{"compound": "cubic strontium stannate", "system": "(111) plane strained biaxially by +3%, remaining dimensions unchanged", "method": "AM05", "electron band mass [m_e]": 0.15}
{"compound": "magnesium orthogermanate", "space_group": "#74", "method": "evGW0@r2SCAN", "theoretical lowest direct bandgap [eV]": 6.394, "experiment": "Mg2GeO4 (spinel, Fd-3m): optical gap 5.1 eV (film, spectroscopic ellipsometry)"}